Simulation summary

* (100) rutile SnO2 surface (P4_2/mnm, No. 136), 7.3 Å film: DFT (r2SCAN) ionisation energy 8.31 eV [experiment: SnO2 (P42/mnm): ionisation energy 7.9 eV (valence band maximum relative to vacuum)]
* ZnSiO3 (R32, No. 155): PBE+D3 calculated Eg 2.95 eV
* (010) Zn2SSe surface (Pmc2_1, No. 26), 13.4 Å film: DFT (PBEsol) γ_surf 0.40 J m⁻²
* AlGaN2 (Pca21), (100) surface, 11.0 Å film: DFT (PBE) avg. NN distance rNN 1.865 Å, slab thickness d between the centres of the outermost atoms 9.100 Å, minimum interatomic distance 1.774 Å
* (010) CdAs surface (Pbca, No. 61), 3.9 Å film: DFT (PBEsol) ionisation energy 4.62 eV
* Hg8Se3STe4 (P3m1, No. 156): PET-OMat-S (machine-learned potential) G_VRH 12.40 GPa, isotropic Young's modulus in the Voigt–Reuss–Hill (VRH) scheme 33.39 GPa, elastic constant C11 54.31 GPa, elastic constant C12 30.77 GPa, elastic constant C13 23.24 GPa, elastic constant C33 63.81 GPa
* AgAuO (Cmme): DFT (r2SCAN) calculated max. energy gap near EF 0.767 eV, calculated gap between the highest occupied and lowest unoccupied levels 0.767 eV
* B2NAs (C2/m, No. 12): PBEsol+D3(BJ) electronic DOS in a window of about ±0.4 eV centered on the Fermi energy 0.142 states/eV per atom
* HfZrN2 (P4/mmm, No. 123): DFT (PBEsol) elastic constant C13 114.8 GPa, elastic constant C33 621.0 GPa, elastic constant C44 122.6 GPa, Poisson's ratio (Hill) 0.253, longitudinal sound velocity vl (polycrystalline) 6.852 km/s, S-wave velocity of the polycrystalline material 3.939 km/s
* (010) BaSnS2 surface (P2_1/c, No. 14), 12.1 Å film: HSE06@PBE calculated Eg 2.61 eV [experiment: bulk BaSnS2 (monoclinic, P21/c): band gap 2.4 eV]
* CaN2 (I4/mmm, No. 139): DFT (LDA) electronic DOS in a window of about ±0.2 eV centered on the Fermi energy 0.445 states/eV per atom, avg. Fermi velocity vF 5.531 10⁵ m/s
* YSc2N3 (Pmmm, No. 47): DFT (PBE) E_f -1.79 eV/atom